Simulation summary

formula	system	method	remark	work function Φ of the uncoated substrate [eV]
adsorbate-free Rh(111) surface	ordered monolayer of the sulfonic acid C8H18O3S (R-SO3H → RSO3* + ½ H2, R = octyl), 4.02 molecules per nm², 1 per cell	optB88-vdW on rev-vdW-DF2 geometries	not checked against measurements; noisy by about 0.05 eV	5.46